When AlEr in Pbcm is calculated with r2SCAN meta-GGA, the atomic volume is 22.6 Å³/atom.
When In₃AuAg₃O₈ in P1̄ is calculated with r2SCAN meta-GGA, the elastic tensor component C24 is 2.5 GPa, the elastic tensor component C25 is -4.5 GPa, the elastic tensor component C26 is 3.6 GPa, the elastic tensor component C34 is 8.1 GPa, the elastic tensor component C35 is -17.2 GPa and the elastic tensor component C36 is 2.6 GPa.
We ran r2SCAN meta-GGA on BaLaAg5Al5 in Pmmm and found that its La quadrupolar coupling constant C_Q (absolute value) is 17.8 MHz and its frequency of the uppermost La NQR line is 3.61 MHz.
When YMg6Cu6 in Immm is calculated with r2SCAN meta-GGA, the 4d orbital population per Y atom (occupied states) is 2.7, the occupied Y 4d band center relative to the Fermi level is -1.75 eV, the 3d orbital population per Cu atom (occupied states) is 9.8 and the occupied Cu 3d band center relative to the Fermi level is -3.09 eV.
When Bi₂SeSI₂ in Pm is calculated with r2SCAN shifted to the HSE06 gap with spin–orbit coupling, the theoretical offset of the absorption onset above the band gap is 0.23 eV, the threshold energy for direct absorption of 10 per micrometer is 1.74 eV, the absorption coefficient at 589 nm from direct transitions is 19 per μm and the ideal solar cell efficiency η (thickness L = 0.5 μm, direct absorption) is 26.4 %.
We ran r2SCAN+rVV10 shifted to the HSE06 gap on NiS₂C₂N₂ in C2/m and found that its n (λ = 589 nm, E nearly ⊥ ab) is 1.96, its refractive index n_b at 589 nm is 2.09 and its 589 nm refractive index along an indicatrix axis inclined at 3° to a is 2.67.
When Mo₂Nd₂O₇ in I4₁/a is calculated with r2SCAN+U, the hole effective mass in the ab plane is 1.4 m_e and the effective mass of holes in the c direction is 4.1 m_e.
We ran r2SCAN meta-GGA on Hf2ZrIrN in Cmcm and found that its real part of the dielectric function at 633 nm is -0.08 and its ε″(633 nm) is 18.